the lead titanium tin oxide Pb7Ti12SnO32 [Cm, No. 8] (wavelength: 450, thickness: 1000, diameter: 30, bias: 2, gap: HSE06, bands: semilocal) was studied in a photodiode's simulation (drift-diffusion, with HSE06's gap and AMSET on r2SCAN's bands), where its photodiode 3 dB bandwidth equals 2.44 GHz, its quantum efficiency η at λ = 450 nm equals 11 %, its bandwidth-efficiency product (BEP) equals 0.26 GHz and its photocurrent density at saturation equals 1989.0 A/cm².